With r2SCAN meta-GGA, we obtain for the (110) facet of Ti-Mn-Fe-Co compound TiMnFeCo in F-43m an E_vac − EF of 4.61 eV.
Calculations on Cs4Cd6S9 in P1 with r2SCAN meta-GGA yield a crystal density of 4.35 g/cm^3, an energy relative to the most stable decomposition products of 32 meV per atom and a crystal binding energy relative to isolated atoms of 2.87 eV per atom.
With r2SCAN meta-GGA, we obtain for Li6BaCa3P2N8 in P-3m1 an electronic dielectric permittivity εel (r2SCAN meta-GGA) of 5.08.
With r2SCAN meta-GGA, we obtain for Zr2Si3S in Cmcm a crystal density of 4.87 g/cm^3, an energy relative to the most stable decomposition products of 11 meV per atom, a crystal binding energy relative to isolated atoms of 5.72 eV per atom and a DOS at EF of 0.20 per eV per atom.
With r2SCAN meta-GGA, we obtain for the (112) surface of PtAlSi in P42/mmc an E_vac − EF of 4.85 eV.
Calculations on Cu2Ni4(TeO6)(TeO3)2 in P-1 with r²SCAN+U yield a K0 of 92 GPa.
Calculations on Pb2Y2O7 in Fd-3m with HSE06 hybrid DFT yield a net spin moment of 0.00 Bohr magnetons per atom.
With r2SCAN meta-GGA, we obtain for SrLaPt6P2 (strontium lanthanum platinum phosphide) in P-4m2 a crystal density of 13.08 g/cm^3, an energy relative to the most stable decomposition products of -6 meV per atom, a crystal binding energy relative to isolated atoms of 5.70 eV per atom and a DOS at EF of 0.42 per eV per atom.
Calculations on In3Se2S in Pnnm with r²SCAN+rVV10 yield an ionisation energy of a hydrogen-like donor of 12.5 meV, an orbit radius of a donor electron in the hydrogenic model of 32.2 Å and a total (electronic + ionic) dielectric constant ε0 for screening of a point charge of 17.6.
With r²SCAN+rVV10, we obtain for In2AlSb3 (indium aluminum antimonide) in P4_2/mnm a cell volume per atom of 34.5 Å³ per atom.
Calculations on LuScSb2 (lutetium scandium antimonide) in P-3m1 with r²SCAN+rVV10 yield a formation enthalpy of -1.15 eV per atom.
Calculations on CsPt3In4Ga in P6/mmm with r²SCAN+rVV10 yield a cell volume per atom of 27.4 Å³ per atom.